compound, symmetry, system, theory, wavenumber of the lowest-lying optical phonon at the Brillouin zone centre (negative if imaginary) [cm⁻¹]
Sc2InSb, R-3m, -, HSE06, 92.96
Ga4Al4TeSe7, No. 156, +2% uniaxial strain along [11-20], PET-MAD-S 1.6+D3(BJ) (machine-learned potential), 11.93
TaMo8, No. 139, +0.75% shear strain between [001] and [100], PBEsol, 127.3
CsAgTe, P4/nmm, -, r2SCAN, 21.04